First-principles data

Q: What does DFT-r2SCAN give for an O atom (bonded to 3 In and 1 Ga; to 2 In and 2 Ga without the defect; 3.56 Å from the defect) at interstitial H (charge -1; as a hydroxyl; nearest metals In at 2.5 Å, In at 2.7 Å, Ga at 2.9 Å, In at 3.0 Å and Ga at 3.0 Å) in a-InGaZnO₄ (low density, 5.53 g/cc) (remark: not checked against measurements; a learned potential made the glass; it may ionize in a larger cell; metals trap two of the electrons, and in HSE06 such forms are almost never as stable as charge +1; without the cell's charged background, about 0.2 eV higher per unit of positive charge; with the core hole its sign may differ)?
A: The O 1s BE shift (initial state only) vs. mean O BE of the defect-free film is 0.05 eV and the O 1s BE shift (initial state only, same atom, defective minus pristine) is -0.43 eV.